Calculated properties

| Formula | System | Functional | Remark | Q_Bader of Cu (ground state) [e] | net Bader charge of the core-ionized copper atom, core-hole charge included [e] | Peak-to-peak variation of the initial-state copper 2p3/2 shift among like atoms [eV] |
|---|---|---|---|---|---|---|
| clean Cu(111) | surface Cu atom (bonded to H and 9 Cu; 0.1 Å above the adsorbate-free surface's top heavy atom; one of 3 alike) beside the adsorbed product of the step BH3 → BH2* + H*, adsorption density 1.14 nm⁻² | r2SCAN on r2SCAN+rVV10 geometries | the product may have lower forms | 0.07 | 0.56 | 0.09 |